* thermal ALD of TiAl on Al-terminated γ-TiAl(110) from Ti(N(CH3)2)2Cl2, then Al(C2H5)3, doses: 10 Pa for 2 s then 100 Pa for 10 s, with 5 s purges: a mean-field microkinetic model on rev-vdW-DF2 (worse than guessing on published processes) (remark: this model missed its lab check; growth from the precursor alone may be false; the model has no sink for the precursor's carbon, so any that stays limits growth; saturation is unsure, as dense layers rebuild the surface; growth, off the film's composition, with solid AlN favoured; the co-reactant alone keeps depositing its own metal; not yet steady) net Al deposition per ALD cycle at 300 °C 1.9 atoms/nm², net Ti deposition per ALD cycle at 300 °C 0.59 atoms/nm²
* thermal ALD of RuAl on Al/Ru-terminated RuAl(110) from Ru(dmbd)(CO)3, then AlH3(N(CH3)3), doses: 10 Pa for 2 s then 100 Pa for 10 s, with 5 s purges, dmbd: 2,3-dimethylbutadiene: a mean-field microkinetic model on r2SCAN+rVV10//rev-vdW-DF2 (worse than guessing on published processes) (remark: this model missed its lab check; the model has no sink for the precursor's carbon, so any that stays limits growth; the slab's lower magnetic state isn't used; the cycles deposit an excess of the co-reactant's metal, with solid Al2O3 favoured; the co-reactant alone keeps depositing its own metal) net Al deposition per ALD cycle at 100 °C 2.1e+06 atoms/nm², net Ru deposition per ALD cycle at 100 °C 0.00 atoms/nm²
* thermal ALD of NiAl on Al-terminated NiAl(100) using Ni(Me-amd)2 followed by AlI3 and then H2, doses: 10 Pa for 2 s then 100 Pa for 10 s then 100 Pa for 10 s, with 5 s purges, Me-amd: N,N'-dimethylacetamidinate: a mean-field microkinetic model on RPBE//rev-vdW-DF2 (worse than guessing on published processes) (remark: this model missed its lab check; growth from the precursor alone may be false; the precursor already loosens a ligand as it lands; the model has no sink for the precursor's carbon, so any that stays limits growth; unlimited, CVD-like growth from an endless supply of gas, off the film's composition; not yet steady) net Al deposition per ALD cycle at 300 °C 0.0092 atoms/nm², net Ni deposition per ALD cycle at 300 °C 2800 atoms/nm², net Al deposition per ALD cycle at 400 °C 0.43 atoms/nm², net Ni deposition per ALD cycle at 400 °C 2300 atoms/nm²
* thermal ALD of ZrAl3 on Al-terminated D023-ZrAl3(110) from ZrCl4, then Al(N(CH3)2)3, then H2, doses: 10 Pa for 2 s then 100 Pa for 10 s then 100 Pa for 10 s, with 5 s purges: a mean-field microkinetic model on optB88-vdW//rev-vdW-DF2 (worse than guessing on published processes) (remark: this model missed its lab check; saturation is unsure, as dense layers rebuild the surface; no growth of ZrAl3, with solid ZrC favoured; that may be false, as this functional puts deposition too far uphill; not yet steady) net Al deposition per ALD cycle at 200 °C 0.20 atoms/nm², net Zr deposition per ALD cycle at 200 °C 0.069 atoms/nm²
* CoAl film grown by thermal ALD from successive CoH(PF3)4, AlI3 and H2 exposures, in that order, on Al/Co-terminated CoAl(110), doses: 10 Pa for 2 s then 100 Pa for 10 s then 100 Pa for 10 s, with 5 s purges: a mean-field microkinetic model on optB88-vdW//rev-vdW-DF2 (worse than guessing on published processes) (remark: this model missed its lab check; growth from the precursor alone may be false; no growth of CoAl, with solid Co2P favoured; that may be false, as this functional puts deposition too far uphill; not yet steady) net Al deposition per ALD cycle at 300 °C 0.062 atoms/nm²
* thermal atomic layer deposition of Ni2Al3 from NiCl2 followed by Al(CH3)3 on the Al-terminated Ni2Al3(10-11) surface, doses: 10 Pa for 2 s then 100 Pa for 10 s, with 5 s purges: a mean-field microkinetic model on r2SCAN+rVV10//rev-vdW-DF2 (worse than guessing on published processes) (remark: this model missed its lab check; growth may be false or begin too cold, as the functionals may put it too far downhill; growth from the precursor alone may be false; saturation is unsure, as dense layers rebuild the surface; self-limited growth, off the film's composition, with solid C favoured; not yet steady) net Al deposition per ALD cycle at 200 °C 0.87 atoms/nm², net Ni deposition per ALD cycle at 200 °C 0.85 atoms/nm²
* thermal ALD of CuAl on Al/Cu-terminated η2-CuAl(001) (axes b < c < a) from Cu(hfac)2, then Al(CH3)3, doses: 10 Pa for 2 s then 100 Pa for 10 s, with 5 s purges, hfac: hexafluoroacetylacetonate: a mean-field microkinetic model on RPBE//rev-vdW-DF2 (worse than guessing on published processes) (remark: this model missed its lab check; the precursor already loosens a ligand as it lands; the model has no sink for the precursor's carbon, so any that stays limits growth; saturation is unsure, as dense layers rebuild the surface; no growth of CuAl, with solid Al2O3 favoured; that may be false, as this functional puts deposition too far uphill; the co-reactant alone keeps depositing its own metal) net Al deposition per ALD cycle at 300 °C 0.011 atoms/nm², net Cu deposition per ALD cycle at 300 °C 0.00 atoms/nm²
* thermal ALD of Al3Ti on Al-terminated Al3Ti(110) from Ti(N(CH3)2)3Cp, then Al(CH3CH(CH2)CH3)3, doses: 10 Pa for 2 s then 100 Pa for 10 s, with 5 s purges: a mean-field microkinetic model on optB88-vdW//rev-vdW-DF2 (worse than guessing on published processes) (remark: this model missed its lab check; the model has no sink for the precursor's carbon, so any that stays limits growth; the cycles deposit an excess of the co-reactant's metal, with solid AlN favoured; the co-reactant alone keeps depositing its own metal; not yet steady) net Al deposition per ALD cycle at 200 °C 46 atoms/nm², net Ti deposition per ALD cycle at 200 °C 0.00 atoms/nm²
* thermally activated (plasma-free) ALD of Al3Ta on Al3Ta(110) with Al termination, exposures in the order TaF5, Al(CH3)2Cl, H2, doses: 10 Pa for 2 s then 100 Pa for 10 s then 100 Pa for 10 s, with 5 s purges: a mean-field microkinetic model on r2SCAN+rVV10//rev-vdW-DF2 (worse than guessing on published processes) (remark: this model missed its lab check; saturation is unsure, as dense layers rebuild the surface; no growth of Al3Ta, with solid C favoured; that may be false, as this functional puts deposition too far uphill; the co-reactant alone keeps depositing its own metal; a gap in growth may be false, as a full layer can jam in the model; the cycles swing, perhaps falsely, and their mean is taken) net Al deposition per ALD cycle at 400 °C 0.78 atoms/nm², net Ta deposition per ALD cycle at 400 °C 0.14 atoms/nm²
* thermal ALD of CuAl2 on Al/Cu-terminated θ-CuAl2(101) from [Cu(iPr-amd)]2, then Al(CH3)2Cl, then H2, doses: 10 Pa for 2 s then 100 Pa for 10 s then 100 Pa for 10 s, with 5 s purges, iPr-amd: N,N'-diisopropylacetamidinate: a mean-field microkinetic model on RPBE//rev-vdW-DF2 (worse than guessing on published processes) (remark: this model missed its lab check; growth from the precursor alone may be false; the precursor already loosens a ligand as it lands; the model has no sink for the precursor's carbon, so any that stays limits growth; saturation is unsure, as dense layers rebuild the surface; self-limited growth, off the film's composition, with solid C favoured; not yet steady) net Al deposition per ALD cycle at 100 °C -0.17 atoms/nm², net Cu deposition per ALD cycle at 100 °C 0.42 atoms/nm², net Al deposition per ALD cycle at 200 °C 0.00 atoms/nm², net Cu deposition per ALD cycle at 200 °C 0.53 atoms/nm²
* thermal RhAl ALD (starting surface: Al/Rh-terminated RhAl(110), precursor order: Rh(CH2CHCH2)3, AlH3(N(CH3)3)), doses: 10 Pa for 2 s then 100 Pa for 10 s, with 5 s purges: a mean-field microkinetic model on RPBE//rev-vdW-DF2 (worse than guessing on published processes) (remark: this model missed its lab check; the model has no sink for the precursor's carbon, so any that stays limits growth; the cycles deposit an excess of the co-reactant's metal; the co-reactant alone keeps depositing its own metal) net Al deposition per ALD cycle at 100 °C 26 atoms/nm², net Rh deposition per ALD cycle at 100 °C 0.00 atoms/nm²